DFT results

crystal & symmetry & case & method & result \\
\hline
AuRu₂Ti₃ & #123 & - & GGA-PBEsol & density of states N(E) averaged over approximately EF ± 0.2 eV 0.805 states/eV per atom; GH 69.34 GPa; isotropic Young's modulus in the Voigt–Reuss–Hill (VRH) scheme 186.2 GPa; C11 330.9 GPa; C12 112.8 GPa; C13 169.2 GPa \\
SnSi₅ & #12 & - & MACE-MPA-0 (machine-learned potential) & volume per atom 22.6 Å^3/atom \\
Ca₄Te₃O & #221 & - & DFT-LDA & reciprocal of the direction-averaged inverse hole effective mass 0.411 m0; GH 31.06 GPa; isotropic Young's modulus in the Voigt–Reuss–Hill (VRH) scheme 77.00 GPa; maximum phonon frequency at Γ (simulation cell) 242.8 cm-1; Poisson's ratio (Hill) 0.240; polycrystalline longitudinal elastic wave velocity vl 4.579 km s⁻¹ \\
Ti₅Mg & #187 & - & HSE & softest optical mode frequency at q = 0 (negative if unstable) 55.66 cm-1 \\
ScSbSe & #129 & - & r²SCAN & phonon resistivity ρph perpendicular to c at T = 300 K 11.16 micro-ohm cm; phonon resistivity ρph parallel to c at T = 300 K 207.7 micro-ohm cm; λe-ph 0.316; electronic MFP λe (T = 300 K) 10.31 nm \\
Ta5Pt & Cmmm & - & GGA-PBEsol & volume per atom 17.1 Å^3/atom \\
zinc-blende Si₀.₅Ge₀.₅ & - & at 4.5 GPa & r²SCANh & calculated min. direct gap 3.214 eV \\
ScSr₂O₃Cl & #129 & -3% uniaxial strain along [110] & r²SCAN+D3(BJ)-ATM & one-third of the trace of the high-frequency dielectric tensor 3.581; n_avg (long-wavelength limit, mean over directions) 1.892 \\
InRb₃H₆ & #225 & - & GGA-PBEsol & softest optical mode frequency at q = 0 (negative if unstable) -281.7 cm-1; one-third of the trace of the high-frequency dielectric tensor 3.535; n_avg (long-wavelength limit, mean over directions) 1.880; Δn (ne − no) 0.000 \\
HfSn2C3 & P3m1 & - & GGA-PBEsol & Debye temperature from elastic wave velocities 378.8 K \\
ZnSnPb₂S₄ & #6 & - & r²SCAN & formation energy -0.60 eV atom⁻¹ \\
Al₅Pd & #140 & - & r²SCAN & phonon resistivity ρph perpendicular to c at T = 300 K 25.62 micro-ohm cm; phonon resistivity ρph parallel to c at T = 300 K 9.697 micro-ohm cm; λe-ph 0.295; electronic MFP λe (T = 300 K) 12.89 nm \\